compound	symmetry	system	method	remark	result
Cu3Fe2Co	Pm	at 6 GPa	MACE-MPA-0 (machine-learned potential)	doubtful	volume 11.3 Å³ per atom
Mg₄PbP₂Bi₂	P4/mmm	-	PET-OMat-S (machine-learned potential)	-	volume 28.7 Å³ per atom
AmBr₂	P2₁/c	-	EV93	doubtful	hole mass (harmonic mean over directions) 3.244 m_e
TiSnPtS₆	R3	+2% isotropic strain within the (0001) plane	HSE06+D3	-	strain normal to the (0001) plane -1.954 %
Pb₃MgSe₄	R3̄m	-	GFN1-xTB (tight binding)	without LO-TO splitting	highest zone-center phonon frequency 210 cm⁻¹
BaNiF₆	R3̄m	-	DFT-LDA	-	mean electron effective mass 1.76 electron masses
Fe₃AlSiGe	P4/mmm	-	r2SCAN meta-GGA	-	density of states within about 0.4 eV of the Fermi level 0.594 states/eV per atom
Sn2BiNbO6	R3	+4.5% uniaxial strain along [11-20], other dimensions held	HSE06 hybrid DFT	-	calculated band gap 2.78 eV
CaRuPb2O6	R-3	+3% uniaxial strain along [1-100]	DFT (PBEsol)	-	density of states within about 0.2 eV of the Fermi level 0.379 states/eV per atom; spin polarisation near the Fermi level 26.92 %; largest spin moment on one atom 0.852 μB; energy relative to the unstrained cell 3.974 meV/atom; uniaxial stress, positive in tension 3.055 GPa
YFeIn₅	P4/mmm	-	DFT-LDA	not the ground state	density of states within about 0.2 eV of the Fermi level 0.747 states/eV per atom; spin polarisation near the Fermi level -49.25 %; largest spin moment on one atom 1.374 μB
Al₃PO₇	R3m	-	HSE06 hybrid DFT	-	calculated smallest direct gap 7.529 eV; hole mass (harmonic mean over directions) 2.663 m_e
TiMoSi₆C₈	R3m	P = 10 GPa	r2SCAN meta-GGA	-	volume 10.5 Å³ per atom